With r2SCAN, we obtain for pyrite-type MgSe2 a V/N of 22.6 A^3/atom.

With r2SCAN, we obtain for monoclinic Nb5In (C2/m, #12) a V/N of 18.6 A^3/atom.

With r2SCAN+U, we obtain for NdCu3Fe4O12 (Im-3) (remark: 4f moments left out) a site magnetic moment (max.) of 3.91 Bohr magnetons, a magnetisation μ0M of 0.00 T and an energy of the lowest non-ferromagnetic order relative to the ferromagnetic state of -192 meV per magnetic atom.

Calculations on tetragonal TbPt2Be2 (I4/mmm, #139) with r2SCAN (remark: 4f moments left out) yield a net magnetic moment μ of 0.00 μB/atom.

Calculations on interstitial As (As(i)) in orthorhombic AgAsS (Pnma, #62) with the study of a defect in HSE06 (with r2SCAN's lattice and size correction) yield a HSE06 defect acceptor level above the VBM of 0.41 eV and a HSE06 energy separation between the deepest defect level and the nearest band edge of 0.18 eV.

With r2SCAN, we obtain for hexagonal LiPuBi (P6_3/mmc, #194) a formation energy from the elements of -0.70 eV atom⁻¹.

With r2SCAN, we obtain for Ti4TaIr (P4/mmm) a formation energy from the elements of -0.31 eV atom⁻¹.

Calculations on LiEr3In4 (Im-3m) with r2SCAN+rVV10 yield a modulus of elasticity in shear of 26 GPa and an elastic modulus (E) of 68 GPa.

Calculations on orthorhombic Cu2CdSnTe2S2 (Fmm2, #42) with the study of doping limits (r2SCAN+rVV10, against HSE06's band edges) yield an n-type pinning energy below the CBM of 0.17 eV, a p-type doping limit relative to the valence band maximum of -0.10 eV and a doping limit (lesser of n-type and p-type) of -0.10 eV.

Calculations on tetragonal SrNi2Sb2 (I4/mmm, #139) with r2SCAN+rVV10 yield a V/N of 20.9 A^3/atom.

With r2SCAN+rVV10, we obtain for the monoclinic CuScSe2(001) surface (C2/m, #12) a surface energy γ of 0.42 J m⁻².

With HSE06, we obtain for triclinic AuIn3O6 (P-1, #2) a net magnetic moment μ of 0.00 μB/atom.

Experiment gives Sb (rhombohedral, R-3m) a work function of 4.55 eV. Calculations on the (01-15) surface plane of gray antimony (Sb) with r2SCAN yield an electron work function of 4.49 eV.

With r2SCAN+U, we obtain for monoclinic BaMn(AsO4)2 (C2/m, #12) a formation energy from the elements of -1.97 eV atom⁻¹.

Calculations on orthorhombic HoSeBr (Pmmn, #59) with r2SCAN+D4 yield a formation energy from the elements of -2.18 eV atom⁻¹.

With LDA, we obtain for triclinic Lu7Nb8VC16 (P-1, #2) (compare: mixture) a calculated Eg (LDA) of 0.00 eV.

Calculations on rhombohedral Ta2Ru3Sn2 (R3m, #160) with r2SCAN yield a formation energy from the elements of -0.39 eV atom⁻¹.

Calculations on triclinic K2(NO2)(NO3) (P1, #1) with r2SCAN yield a formation energy from the elements of -1.01 eV atom⁻¹.

With r2SCAN+U, we obtain for monoclinic CaLaFeWO6 (P2_1, #4) a net magnetic moment μ of 0.00 μB/atom.

With r2SCAN, we obtain for the (201) surface plane of cubic PtN2 (platinum pernitride) (Pa-3, #205) (remark: perhaps lowered by a distortion) a surface energy γ of 1.98 J m⁻².

With the study of a defect (r2SCAN, along one configuration coordinate), we obtain for Ga on Si's site in SiO2 (Ibam) a full width at half height of the defect luminescence band at 300 K of 0.85 eV and a Huang–Rhys parameter S of the defect center of 17.2.

Calculations on monoclinic V5S8 (pentavanadium octasulfide) (C2/m, #12) with HSE06 yield a calculated Eg^dir of 1.10 eV.

With r2SCAN+U, we obtain for triclinic FeIn7V8O28 (P1, #1) (remark: the magnetic order is undecided) a net magnetic moment μ of 0.25 μB/atom.

With r2SCAN, we obtain for hexagonal Sc3Zr2Sb3 (P6_3/mcm, #193) a formation energy from the elements of -0.92 eV atom⁻¹.

Calculations on the orthorhombic NbNiP(210) surface (Pnma, #62) with r2SCAN yield a r²SCAN adsorption energy of O of -0.70 eV, a r²SCAN adsorption energy of C of 2.22 eV and a carbon adsorption energy minus oxygen adsorption energy with the r2SCAN meta-GGA functional of 2.917 eV.

Calculations on Hf3Ni4As4 (Immm) with r2SCAN+rVV10 yield an average surface energy γ_avg of the Wulff particle of 1.22 J m⁻², a Wulff area fraction of the main facet family of 55 %, a particle flatness (Wulff model) of 1.289, a particle elongation (Gibbs–Wulff construction) of 1.03, an equilibrium morphology sphericity of 0.90 and a formation energy of a 5 nm nanoparticle of -0.596 eV atom⁻¹.

With r2SCAN, we obtain for orthorhombic ErMnSi (Pnma, #62) (remark: 4f moments left out) a net magnetic moment μ of 0.00 μB/atom.

With r2SCAN+rVV10, we obtain for the monoclinic Hg3Sb2As4(20-1) surface (C2/c, #15) (remark: perhaps lowered by a distortion) a surface energy γ of 0.46 J m⁻².

With HSE06, we obtain for monoclinic NaSnO(AsO4) (C2/c, #15) a net magnetic moment μ of 0.00 μB/atom.

With r2SCAN, we obtain for the orthorhombic Lu2Pt(010) surface (Pnma, #62) a surface energy γ of 1.31 J m⁻².

Calculations on PrBi7Zr6O24 (P1) with HSE06 (remark: 4f levels left out) yield a calculated Eg^dir of 4.12 eV and a calculated E_gap with SO coupling of 3.71 eV.

Calculations on hexagonal ScMnGe (P-62m, #189) with r2SCAN yield a modulus of elasticity in shear of 65 GPa and an elastic modulus (E) of 158 GPa.